DFT results

| compound | symmetry | method | result |
|---|---|---|---|
| SrMg6Zn3 | C2/m | r²SCAN+rVV10 | net spin moment 0.00 μB/atom |
| Al2Ta3N(110) slab | P4_132 | r²SCAN+rVV10 | work function Φ 4.29 eV |
| ZrH2As2O6 | P-3m1 | HSE06 hybrid DFT | theoretical band gap 6.07 eV |
| BiGe2Te4 | C2/m | a learned potential, on slabs that it relaxed and DFT didn't | average surface energy of the equilibrium crystal shape from slabs relaxed with a machine-learned potential rather than DFT 0.33 J/m²; surface area share of the dominant form in the equilibrium morphology (slabs relaxed by ML potential, not DFT) 27 %; equilibrium morphology flatness from MLFF-optimised slabs without DFT re-optimisation 1.249; elongation of the equilibrium crystal shape from slabs relaxed with a machine-learned potential rather than DFT 1.06; ECS sphericity from MLFF-relaxed slabs without DFT relaxation 0.94 |